1. thermal ALD of Cu on Cu(111) from [Cu(iPr-amd)]2, then H2, doses: 10 Pa for 2 s then 100 Pa for 10 s, with 5 s purges, iPr-amd: N,N'-diisopropylacetamidinate: a mean-field microkinetic model on optB88-vdW//rev-vdW-DF2 (worse than guessing on published processes) (remark: this model missed its lab check; the precursor already loosens a ligand as it lands; the model has no sink for the precursor's carbon, so any that stays limits growth; unlimited, CVD-like growth from an endless supply of gas, with solid C favoured) net GPC (Cu, 400 °C) 55000 atoms/nm²